## GaS (space group P63/mmc)
LDA (VWN) results
remark: doubtful: it includes the strain energy of another functional's geometry
ΔE (vs. R-3m phase): 231.1 meV atom⁻¹

## HfNbO4 (space group P-4m2)
MACE-MPA-0 (machine-learned potential) results
mean atomic volume: 11.1 Å³/atom

## PbSe, freestanding sheet
GGA-PBEsol results
computed Eg^dir: 1.145 eV

## MgZnO2 (space group P3m1), P3m1 ordering, 12% unlike pairs
rigid-ion Morse (force field) results
configurational energy relative to the ordered P3m1 structure containing 25% unlike pairs: 0.136 meV atom⁻¹